First-principles data

crystal & space group & system & method & remark & result \\
\hline
Ta2Se & P4/nmm & - & LDA & - & N(E) within ~0.2 eV of E$_F$ 0.660 states/eV per atom \\
tetragonal SnGa$_3$Cu$_4$La$_2$ & P$\bar{4}$m2 & neutral copper antisite on the gallium site (4-fold site), supercell size: 30 atoms & r2SCAN & - & average nearest-neighbor outward relaxation at the defect site 0.053 Å; maximum change in position of a host atom 0.094 Å \\
rhombohedral TlVF$_2$ & R$\bar{3}$m & (11$\bar{2}$0)-oriented surface, 6.5 Å thick layer & HSEsol & - & net magnetization 0.71 μB per atom \\
monoclinic ZrHfK$_2$O$_6$ & Cm & - & r2SCAN+rVV10 & doubtful: it includes the strain energy of another functional's geometry & formation energy from the elements -2.86 eV/atom \\
orthorhombic Pd$_4$Si & Fdd2 & silicon-site germanium, 25% Ge doping & HSE12s & - & N(E) within ~0.4 eV of E$_F$ 0.299 states/eV per atom \\
orthorhombic MgCaGe & Pnma & (100)-oriented surface, 18.5 Å thick layer & HSE06 & - & ionization energy 2.23 eV \\
tetragonal Sn$_5$Ge$_7$ & P$\bar{4}$m2 & germanium-site phosphorus (site 4 of 4), substitution level 1/14 & r2SCAN & - & substitution energy 0.37 eV \\
A15 V3Sn & Pm-3n & Mo substituting for V, 4.17% Mo & HISS & - & N(E) within ~0.4 eV of E$_F$ 0.669 states/eV per atom \\
MgNd2Ni2 & P4/mbm & - & PBEsol+SOC & - & N(E) within ~0.2 eV of E$_F$ 3.226 states/eV per atom; maximum site-projected spin moment 3.020 Bohr magnetons; maximum absolute local orbital moment 3.030 Bohr magnetons \\
cubic GaTa$_6$Sb & Pm$\bar{3}$ & neutral gallium vacancy, 32-atom cell, μ$_i$ = μ$_i$(pure element) & PET-OMAD-S (machine-learned potential) & - & energy of formation 4.19 eV \\
monoclinic SnGe$_4$Si & Pm & neutral silicon antisite on the germanium site (site 2 of 8), 24-atom cell, μ$_i$ = μ$_i$(pure element) & HSE06 & doubtful: it includes the strain energy of another functional's geometry & energy of formation 0.05 eV \\
tetragonal Mo$_4$W$_3$ & I4/mmm & - & r2SCAN & - & a-axis lattice constant 3.157 Å; lattice constant c 22.12 Å \\
Pd2CoNi3Sn8 & P1 & - & PBEsol & - & formation energy from the elements -0.34 eV/atom \\
cubic Pt$_{12}$W & Im$\bar{3}$ & - & PBEsol & - & N(E) within ~0.4 eV of E$_F$ 1.067 states/eV per atom; Voigt–Reuss–Hill shear modulus 72.36 GPa; VRH-averaged elastic modulus E 199.0 GPa; C$_{11}$ 367.3 GPa; C$_{12}$ 214.3 GPa; C$_{44}$ 69.73 GPa \\
tetragonal ZrO$_2$ & P4$_2$/nmc & zirconium-site zinc, substitution level 1/8 & PBEsol & - & a-axis lattice constant 3.612 Å; lattice constant c 5.078 Å; doped-site bond distance d$_{avg}$, averaged over the 4 nearest neighbours 1.977 Å; change in cell volume per atom -0.414 % \\
rhombohedral SnPd$_4$Sc$_2$Mg & R$\bar{3}$m & (11$\bar{2}$0)-oriented surface, 6.8 Å thick layer & HISS & - & N(E) within ~0.2 eV of E$_F$ 0.368 states/eV per atom \\
trigonal Ga$_2$InNi$_2$ & P$\bar{3}$m1 & (0001)-oriented surface, 9.7 Å thick layer & LDA & - & N(E) within ~0.2 eV of E$_F$ 0.400 states/eV per atom \\
tetragonal Ca$_4$Sb$_2$S & I$\bar{4}$2d & neutral calcium vacancy, supercell size: 28 atoms & r2SCAN & - & average nearest-neighbor outward relaxation at the defect site -0.076 Å; maximum change in position of a host atom 0.810 Å \\
hexagonal AuHf$_6$As$_2$ & P$\bar{6}$2m & - & PBEsol & - & compression modulus 146 GPa \\
orthorhombic Ti$_3$SiO & Cmcm & (110)-oriented surface, 9.0 Å thick layer & LDA & - & vacuum work function 3.38 eV \\
trigonal Sn$_8$Pt$_7$Ni & P$\bar{3}$m1 & - & PBEsol & doubtful & N(E) within ~0.4 eV of E$_F$ 0.354 states/eV per atom \\
In3Se4 & C2/m & (110) surface, 11.4 Å film & PET-OMat-S (machine-learned potential) & - & surface energy 0.12 J/m2 \\
monoclinic Zr$_3$Sr$_2$O$_8$ & C2/m & (110)-oriented surface, 5.6 Å thick layer & rigid-ion Morse (force field) & - & surface energy 1.36 J/m2 \\
AuTlS2 & P4/mbm & (100) surface, 14.8 Å film & HSE06 & - & ionization energy 5.65 eV \\
monoclinic AlAgSSe & Cc & - & PBEsol & - & V/N 22.3 Å³/atom \\
PbN3Br & P21/m & - & HSE06 & - & directional harmonic mean hole mass ⟨1/m$_h$*⟩⁻¹ 1.303 m0 \\
tetragonal Zn$_2$RhTi$_3$ & P4mm & (110)-oriented surface, 8.8 Å thick layer & r2SCAN+D3(BJ) & - & N(E) within ~0.2 eV of E$_F$ 0.899 states/eV per atom \\
monoclinic Co$_2$TaTe$_3$ & P2$_1$/m & - & rev-vdW-DF2 & - & V/N 22.3 Å³/atom \\
hexagonal Au$_2$Nb & P6/mmm & niobium-site silver, substitution level 1/9 & OFR2 & doubtful: it includes the strain energy of another functional's geometry & substitution energy 1.27 eV \\
Mg3Pt2PdGa3 & P-62m & (10-10) surface, 6.0 Å film & r2SCAN & - & surface energy 1.33 J/m2 \\
orthorhombic InSrP & Pnma & - & PET-MAD-S 1.6 (machine-learned potential) & - & formation energy from the elements -0.93 eV/atom \\
triclinic Pb$_3$Se$_2$Br$_2$ & P$\bar{1}$ & - & LDA & - & CBM effective mass 0.25 m0 \\